Task: estimate the r2SCAN result for InPd<sub>2</sub>SbBi (C2/m).
Answer: ΔE<sub>f</sub> -0.4 eV per atom

Q: What does PBEsol give for Ag at the In position in CoPdAu<sub>2</sub>In (P3m1) (1 in 6)?
A: The average DOS within approximately ±0.4 eV of the Fermi level is 0.944 states/eV per atom, the spin polarization around the Fermi energy is 1.56 %, the total spin moment m<sub>s</sub> of the cell is 0.223 Bohr magnetons and the highest spin magnetic moment among all atomic sites is 1.892 Bohr magnetons.

Q: What does r²SCAN+D3(BJ) give for Zn at the Al position in Mg<sub>2</sub>Al<sub>2</sub>Se<sub>5</sub> (P-3m1) (1 in 8)?
A: The ΔE<sub>sub</sub> is 1.3 eV.

Q: What does HSEsol+SOC give for BaAl2Ti2O8 (P-3)?
A: The calculated smallest direct gap is 6.638 eV.

Q: What does HSE06+D3 give for a two-dimensional (2D) nanosheet of LaFAt<sub>2</sub> (R3m) (1 layer)?
A: The average nearest-neighbor distance ⟨d<sub>NN</sub>⟩ is 2.950 Å, the thickness excluding van der Waals radii is 4.647 Å and the cell length a is 4.317 Å.

Task: estimate the HISS result for a (110)-oriented Sc<sub>3</sub>CoZn<sub>2</sub> surface (P4/mmm) (9.0 Å film).
Answer: calculated band gap 0.0 eV

Task: estimate the LDA result for Pt at the Pd position (site 3 of 4) in Pd<sub>2</sub>BiO<sub>4</sub> (P-1) (1 in 8).
Answer: average DOS within approximately ±0.4 eV of the Fermi level 0.256 states/eV per atom

Task: estimate the PBEsol result for Nb at the Ti position (site 2 of 2) in Ti<sub>4</sub>SnPN<sub>2</sub> (P-6m2) (1 in 16).
Answer: average DOS within approximately ±0.4 eV of the Fermi level 0.523 states/eV per atom

Q: What does PBEsol give for CsCl-type YAl?
A: The average DOS within approximately ±0.2 eV of the Fermi level is 0.346 states/eV per atom and the mean Fermi velocity ⟨v<sub>F</sub>⟩ is 5.478 10⁵ m/s.

Q: What does PBEsol give for RbIrPoO<sub>6</sub> (P312)?
A: The net spin moment is 0.2 Bohr magnetons per atom.

Task: estimate the PBEsol result for a neutral Sc antisite on the Bi site in a sheet of ScBiTe<sub>3</sub> (35-atom cell) (remark: doubtful).
Answer: conduction band minimum below the vacuum level 4.6 eV

Q: What does PBEsol give for a (11-20)-oriented Ga<sub>2</sub>Al<sub>2</sub>P<sub>3</sub>As surface (P3m1) (9.7 Å film)?
A: The conduction band minimum below the vacuum level is 4.0 eV.

Q: What does r2SCAN give for Cd at the Pd position (site 1 of 4) in CrPd<sub>9</sub>Ag<sub>2</sub> (P4/mmm) (1 in 18) (remark: not the ground state; doubtful)?
A: The total spin moment m<sub>s</sub> of the cell is 5.757 Bohr magnetons.

Task: estimate the LDA result for Zn substituting for Hg in HgInCl (I4/mmm) (25% Zn) (remark: doubtful: the k-mesh, or the interpolation on it, may be too coarse).
Answer: average DOS within approximately ±0.4 eV of the Fermi level 0.112 states/eV per atom

Q: What does PBEsol give for Rh2Pt5 (C2/m)?
A: The ΔE<sub>f</sub> is 0.0 eV per atom.

Task: estimate the PBEsol result for a (100)-oriented HfNi<sub>2</sub>Cu surface (I4/mmm) (7.5 Å film).
Answer: work function Φ 4.3 eV

Q: What does PBEsol give for MgBe<sub>3</sub>Cd<sub>2</sub>Se<sub>6</sub> (P1)?
A: The effective mass of electrons is 0.18 mₑ.

Q: What does PBEsol give for TiCrAlC (P-6m2)?
A: The bulk modulus B is 170 GPa.

Q: What does r2SCAN give for a neutral S antisite on the W site in a sheet of WMoS<sub>3</sub>Se (36-atom cell) (remark: doubtful)?
A: The conduction band minimum below the vacuum level is 5.1 eV.

Task: estimate the optPBE-vdW result for HfZr3NbN5 (I4mm) (remark: doubtful: it includes the strain energy of another functional's geometry).
Answer: ΔE<sub>f</sub> -1.7 eV per atom

Q: What does SOGGA give for Ca<sub>8</sub>Pd<sub>6</sub>CuAg (Fmm2)?
A: The average DOS within approximately ±0.4 eV of the Fermi level is 0.378 states/eV per atom.

Task: estimate the PBEsol result for InGa<sub>3</sub>P<sub>2</sub>Sb<sub>2</sub> (C2).
Answer: effective mass of electrons 0.04 mₑ

Q: What does r²SCAN+SOC give for BaSrZn<sub>2</sub> (R3m)?
A: The average DOS within approximately ±0.4 eV of the Fermi level is 0.931 states/eV per atom.

Task: estimate the PBEsol result for Bi at the Si position (site 4 of 5) in Si<sub>5</sub>C<sub>7</sub> (Pmm2) (1 in 20).
Answer: ΔE<sub>sub</sub> 6.7 eV